Computed values

With TASK, we obtain for a Sn substitutional on As (Sn_As) (next to 1 Al and 3 Ga) in Ga3Al3P4As2 (Pm, no. 6) (1 in 4) (remark: doubtful) a net spin moment of the cell of 0.106 μB and a largest spin moment on one atom of 0.032 μB. Calculations on a Ti substitutional on Ba (Ti_Ba) in BaNiO3 (P63mc, no. 186) (1 in 6) with r²SCAN yield a net spin moment of the cell of 2 μB and a largest spin moment on one atom of 0.597 μB. Calculations on a neutral Mn antisite on the Ti site (Mn_Ti) in Ba3Ti2MnO9 (P-3m1, no. 164) (45-atom cell) with r²SCAN0 yield a net spin moment of the cell of 12 μB and a largest spin moment on one atom of 2.788 μB. With GGA-PBEsol, we obtain for a Sc substitutional on Nb (Sc_Nb) in NbVO5 (Pnma, no. 62) (1 in 4) a net spin moment of the cell of 1.974 μB and a largest spin moment on one atom of 0.273 μB.